Zr3Te8O22 [P-1, #2] by r2SCAN => shear modulus G 22 GPa, elastic modulus 52 GPa
Al18AsN17 [Fmm2, #42] by r2SCAN => magnetic moment 0.00 μB/atom
Bi2Sc3Zr3N4(010) surface [Pnnm, #58] by PET-MAD, on structures that it relaxed and DFT didn't (remark: on (010), O next to Sc and Zr, H to Bi and Sc) => activation energy for H2O* dissociation (ML potential energies and geometries) 0.11 eV, H2O dissociation TS energy from a machine-learning potential on structures it optimized -1.03 eV
Cd6ZnSb2Te4(110) surface [C2/c, #15] by r2SCAN+rVV10 (remark: perhaps lowered by a distortion) => surface energy per unit area 0.42 J/m^2
Ag2Al2TeS3 [C2] by r2SCANh => heat of formation -0.81 eV per atom
Li2SiTeS2 [Cmc2_1, #36] by the study of doping limits (r2SCAN, against HSE06's band edges) => Fermi-level limit for hole doping, measured upward from the top of the valence band 0.80 eV, depth of the n-type pinning level below the bottom of the conduction band 0.71 eV, minimum of the electron and hole doping limits 0.71 eV
Tc33Ni9Pd22 [P-6m2] by r2SCAN => calculated bandgap energy 0.00 eV
Cd31ReTe24Se8 [Cmm2, #35] by r2SCAN+rVV10 => magnetic moment 0.08 μB/atom
NaSr4GdYAl(BO3)6 [P1] by r2SCAN0 => heat of formation -3.13 eV per atom
Cu15PdGa16Se16S15I [P1, #1] by r2SCANh => calculated bandgap energy 1.44 eV
RePt2 [P-3m1, #164] by r2SCAN+rVV10 => compression modulus 321 GPa
KAu3S2 [P-3m1] by r2SCAN => electronic dielectric permittivity εel (r2SCAN meta-GGA) 5.74
In2ThI6 [P21/c] by HSE06 with spin-orbit coupling => Rashba-like share of the spin pattern at the bottom of the conduction band (HSE06 hybrid functional) 0.00 %, valley splitting at the valence band maximum (HSE06) 0.000 meV, HSE06 lowest direct band gap minus fundamental band gap, both including spin–orbit coupling 0.07 eV
TiSn2O4 [P4_2/mbc, #135] by PBEsol => mean atomic volume 15.2 A^3/atom
FeCo3Si4(10-11) surface [R3, #146], slab: large by r2SCAN => r2SCAN Ead(H2O) -0.71 eV, r2SCAN Ead(NH3) -1.17 eV, r2SCAN adsorption energy difference (H2O minus NH3) 0.47 eV
Sc6Ta2C7 [Fm-3m, #225], He_i defect by r2SCAN => Eb of one added He atom -0.61 eV, lattice volume expansion due to a single helium interstitial 1.8 Å³, change in total magnetization of the cell upon insertion of one He atom -0.79 μ_B